DFT results

PBEsol predicts that the band of the bend of OH bonded to two Al and Ti (mixed with the bend of OH bonded to two Al; the 3rd highest in wavenumber of 4 such; one mode per cell) at the reacting site after the step O-SiMe3* + TiCl4 → O-TiCl3* + SiMe3Cl (earlier: SiMe3(NMe2) binds at O-H and loses NMe2 as HNMe2) on α-Al2O3(0001) (hydroxylated, bridging OH: 15.3 nm⁻²) (cell area 1.4 nm²) (remark: such values missed their lab check in r2SCAN+rVV10; the product may have lower forms) has a harm. freq. of 970 cm^-1. r2SCAN+rVV10 gives the band of the symmetric C-H stretch of CH3 bonded to Si (2 modes per cell) at the reacting site after the step O-H* + SiMe3(NC4H8) → O-SiMe2(NC4H8)* + CH4 on Q³ α-cristobalite SiO2(101) surface (4.9 SiOH nm⁻²) (cell area 1.6 nm²) (remark: such values missed their lab check in r2SCAN+rVV10; the product may have lower forms) an intensity-weighted harmonic frequency ΣI_iω_i/ΣI_i of 3016 cm^-1, a Morse-estimated fundamental ν_01 of 2890 cm^-1 and a harmonic vibrational frequency upon H-to-D isotopic substitution of 2167 cm^-1. HSE06 at r2SCAN's lattice predicts that N_O–N_O in MgO (charge +2, D2h symmetry, local vibrational mode: the highest of 2, mainly a stretch of N-N) (remark: its lab check passed, but had no case like this) has a harm. freq. of 1412 cm^-1. rev-vdW-DF2 gives the band of the Hf-O stretch of OH bonded to Ga and Hf (mixed with the Ga-O stretch of OH bonded to Ga and Hf; one mode per cell) at the reacting site after the step O-H* + GaEt3 → O-GaEt2* + C2H6 on hydroxylated monoclinic HfO2(-111) with terminal and bridging OH densities of 2.3 and 2.3 nm⁻² respectively (cell area 1.3 nm²) (remark: such values missed their lab check in r2SCAN+rVV10; the product may have lower forms; less sure, as it couples to atoms that were held) a harm. freq. of 368 cm^-1. r2SCAN+rVV10 predicts that the band of the symmetric N-H stretch of weakly hydrogen-bonded NH2 bonded to Si (3 modes per cell) at the reacting site before the step N-H* + RuCp2 → N-Ru(C5H5)* + CpH on β-Si3N4(0001) with NH2 and NH coverages of 6.0 and 6.0 nm⁻² (cell area 1.5 nm²) (remark: such values missed their lab check in r2SCAN+rVV10) has an intensity-weighted harmonic frequency ΣI_iω_i/ΣI_i of 3498 cm^-1 and a harmonic vibrational frequency upon H-to-D isotopic substitution of 2529 cm^-1. r2SCAN+rVV10 gives a gain peak (mostly the umbrella of CH3 bonded to Al) in the infrared difference spectrum (after less before, reacting groups only, field normal to the surface, 20 cm-1 line width) of the step AlMe2* → AlMe* + Me* (earlier: AlMe3 monomer dissociates at its bond to Me) on clean a-InGaZnO4 (cell area 1.2 nm²) (remark: such values missed their lab check in r2SCAN+rVV10; one small patch, and a learned potential made the glass; the product may have lower forms) a harm. freq. of 1200 cm^-1. PBEsol predicts that the band of the antisymmetric Ir-O stretch of O bonded to three Ir (2 modes per cell) at the reacting site after the step RuO4 → RuO3* + O* on bare Ir(111) (1.0 nm² cell) (remark: such values missed their lab check in r2SCAN+rVV10; the product may have lower forms) has an intensity-weighted harmonic frequency ΣI_iω_i/ΣI_i of 366 cm^-1. r2SCAN+rVV10 gives the band of the Si-Cl stretch of Cl bonded to Si (one mode per cell) on Si(111), with one Cl on each top Si atom (1.2 nm² cell) a harm. freq. of 582 cm^-1. r2SCAN predicts that B_Ga–Mn_Ga in GaN (charge +2, Cs symmetry, local vibrational mode: the 3rd highest of 8 found about its light atoms, mostly of atoms other than the defect's B) has a harm. freq. of 799 cm^-1. PBEsol gives the band of the antisymmetric Ti-Cl stretch of Cl bonded to Ru and Ti (one mode per cell) at the reacting site after the step TiCl4 → TiCl3* + Cl* on bare Ru(0001) (1.0 nm² cell) (remark: such values missed their lab check in r2SCAN+rVV10; the product may have lower forms) a harm. freq. of 346 cm^-1.